When Zn substituting for Si at the coincidence interface of Si-terminated CoSi2(111) with β-Si3N4(0001) (one solute atom per 0.49 nm², matched at 4:1 surface cells, rotated by 0°, Si3N4 strained by -1.2% and -1.2%) is calculated with r²SCAN (remark: not checked against measurements; an idealized interface, with no sites tried inside the Si3N4; depends on the coverage, as the cell is narrow), the E_seg at the most stable segregation site, relative to a substitutional site in bulk CoSi2 (negative if bound) is -0.34 eV.